Simulation summary

| compound | symmetry | theory | result |
|---|---|---|---|
| Ga4CuNi2Ca | R-3m, #166 | r2SCAN | formation enthalpy -0.3 eV per atom |
| NiFe2 | P-3m1, #164 | r2SCAN | imaginary part of the dielectric constant due to interband transitions at 3 eV 15; imaginary part of the dielectric constant due to interband transitions at 5 eV 6.2 |
| NpCrSr2S6 | P21/c, #14 | r2SCAN | formation energy relative to the convex hull 73 meV per atom; cohesive energy 4.67 eV per atom; ρ_calc 4.76 g/cm3; formation energy per atom including spin-orbit coupling -1.757 eV per atom |
| V5WMn6 | Cmmm | r2SCAN | minimum V–Mn interatomic distance 2.59 Å; minimum W–Mn interatomic distance 2.59 Å |
| AlNiNb | Imma, #74 | r2SCAN | free-carrier plasma frequency 2.73 eV; root mean square (RMS) electron velocity on the Fermi surface 2.95 ×10⁵ m/s; product of resistivity and mean free path 21.6 ×10⁻¹⁶ Ω m²; lowest free-carrier plasma energy 2.66 eV; maximum Drude plasma frequency 2.82 eV; ρλ product along the best axis 19.8 ×10⁻¹⁶ Ω m² |
| ZrMoGa | Imma | r2SCAN | free-carrier plasma energy without interband screening 4.27 eV; lowest of the three principal unscreened plasma energies 4.04 eV; lowest plasmon energy ħω_pl 18.81 eV; quasi-static Q_LSPR (−ε1/ε2) at 633 nm 0.10; solar-weighted absorptance of an optically thick sample 40 %; luminous transmittance of a 10 nm thick film 19 % |
| TlFe(PO4)2 | I-4m2 | HSE06 | calculated VBM–CBM gap 3.4 eV |
| InYBa | P4/nmm, #129 | r2SCAN | calculated VBM–CBM gap 0.0 eV |
| Ag2IrMg3 | Cmmm, #65 | r2SCAN | Ir 5d PDOS at EF (states/eV/Ir atom) 0.51; Ag 4d PDOS at EF (states/eV/Ag atom) 0.036 |
| CrS6F2 | C2/m | r2SCAN+rVV10 | maximum spin moment within an atomic sphere 3.12 Bohr magnetons |
| NiMg3 | Pnma, #62 | r2SCAN | volume per atom 18 A^3/atom |
| NiAgCaF6 | C2/c, #15 | r2SCAN+U | electron band mass 2.80 m_e |
| NbMnFeGe | F-43m | r2SCAN | magnetic moment per atom 0.0 μB/atom |
| cryolite-type YNa3Cl6 | - | r2SCAN+rVV10 | mean net atomic charge of Na from Bader analysis 0.89 e; mean net atomic charge of Y from Bader analysis 2.18 e; mean net atomic charge of Cl from Bader analysis -0.81 e |
| jeppeite (K2Ti6O13) | C2/m | r2SCAN | Pugh ratio (K/G) 2.14; longitudinal sound velocity 7.62 km/s; transverse wave speed cT 4.09 km/s; Debye sound velocity vD 4.57 km/s; Debye temp. 583 K; minimum lattice thermal conductivity κ_min 1.6 W/mK |
| Pt14PdFe | Amm2, #38 | HSE06 | calculated VBM–CBM gap 0.0 eV |
| Ga6RhMg2 | P-3m1, #164 | r2SCAN | free-carrier plasma energy without interband screening 5.31 eV; lowest of the three principal unscreened plasma energies 4.87 eV; lowest plasmon energy ħω_pl 14.62 eV; quasi-static Q_LSPR (−ε1/ε2) at 633 nm 0.29; solar-weighted absorptance of an optically thick sample 32 %; luminous transmittance of a 10 nm thick film 16 % |
| WC-type TaAs | - | r2SCAN | mean imaginary dielectric constant ε₂ due to interband transitions at wavelengths of 800 to 2500 nm 18 |
| LaNi2SnAs | P4/nmm | r2SCAN | electron occupation of the 5s subshell per tin atom 1.4; tin 5s band centre (filled states only, Fermi level at zero) -7.72 eV; electron occupation of the 5p subshell per tin atom 3.0; tin 5p band centre (filled states only, Fermi level at zero) -2.69 eV; electron occupation of the 4s subshell per arsenic atom 1.6; arsenic 4s band centre (filled states only, Fermi level at zero) -11.41 eV |
| CmOBr | P4/nmm, #129 | r2SCAN+rVV10 | Cm 6d orbital occupancy per atom 1.2; occupied Cm 6d band center relative to the VBM -3.02 eV; Cm 5f orbital occupancy per atom 7.1; occupied Cm 5f band center relative to the VBM -1.13 eV; electron occupation of the 2p subshell per oxygen atom 4.8; occupied O 2p band centre relative to the VBM -2.66 eV |
| C6H8N2O4S | P21/m, #11 | r2SCAN+rVV10 | formation energy relative to the convex hull 169 meV per atom; cohesive energy 4.73 eV per atom; ρ_calc 1.64 g/cm3 |
| Pt3Pd3Rh2 | Pmmm, #47 | r2SCAN | Rh-site Vzz -0.57 ×10²¹ V/m²; Rh-site field-gradient asymmetry parameter 0.67 |
| PuRbBr6 | C2/m, #12 | r2SCAN+rVV10 shifted to the HSE06 gap | refractive index at 589 nm at 36° to the c axis 2.43; refractive index for 589 nm light polarised parallel to the b-axis 2.39; real part of the refractive index at 589 nm with the electric field 51° off the a axis 2.50 |
| CaZrSiO5 | C2/c | HSE06 | calculated minimum vertical gap between the valence and conduction bands 6.29 eV; calculated band-gap energy (incl. SOC) 6.27 eV |
| Cr2WV | F-43m, #216 | r2SCAN | CIE L* 80; colour parameter a* 1; b* -1; CIELAB chroma 1 |
| Cs2(AsF6)F2 | C2/m | r2SCAN shifted to the HSE06 gap | refractive index for 589 nm light polarised parallel to the b-axis 1.36; real part of the refractive index at 589 nm with the electric field 20° off the a axis 1.37; refractive index at 589 nm at 43° to the c axis 1.49 |
| CsNH2SO3 | P21/c, #14 | r2SCAN | minimum N–H interatomic distance 1.02 Å; minimum S–O interatomic distance 1.46 Å; minimum Cs–O interatomic distance 3.11 Å |
| TaLaON2 | P1, #1 | r2SCAN shifted to the HSE06 gap | refractive index at 589 nm at 46° to the c axis 2.95; real part of the refractive index at 589 nm with the electric field 37° off the a axis 3.09; 589 nm refractive index along an indicatrix axis inclined at 53° to b 3.12 |
| Li3Ba2HgSb4 | P-4m2 | r2SCAN+rVV10 | abs. cross section per particle volume (small sphere in water, 400–700 nm) 12 μm²/μm³; abs. cross section per particle volume (small sphere in water, 700–1350 nm) 11 μm²/μm³ |
| Zn3Pt4Ca2 | Cmce, #64 | r2SCAN | DOS at the Fermi level 0.32 per eV per atom |
| PdKSb2 | R3m, #160 | r2SCAN+rVV10 | optical reflectivity R at 450 nm 43 %; optical reflectivity R at 550 nm 48 %; optical reflectivity R at 633 nm 45 %; optical reflectivity R at 650 nm 45 % |
| TiSrSi2O7 | Cmcm, #63 | GW (G0W0 from r2SCAN) | calculated VBM–CBM gap 7.1 eV |